DFT results

HSE06 on r2SCAN geometries gives a Zn atom (neighbours O at 1.90 and 2.03 Å; H at 1.57 and 1.91 Å; nearest metal Ga at 3.01 Å; 1.57 Å from the defect) at an O vacancy holding two H (charge 0; as two H on metals; the missing O was bonded to 1 In, 1 Ga and 1 Zn; nearest metals Ga at 1.7 Å, Zn at 1.8 Å, In at 2.7 Å, Zn at 2.8 Å and In at 3.5 Å) in amorphous InGaZnO4 of low density (5.24 g/cm³) (remark: such values missed their lab check; a learned potential made the glass; the sign means little, as η is near 1) a ⁶⁷Zn C_Q of -33.5 MHz and an electric-field-gradient (EFG) asymmetry η of 0.96.